Computed values

* tetragonal CdCuAgSiS₄ (I4̄, #82), Cd-site Sb, on 1 of 4 sublattice sites: r²SCAN+rVV10 (remark: doubtful) total spin magnetic moment of the cell 0.111 μ_B, maximum local spin moment 0.030 μ_B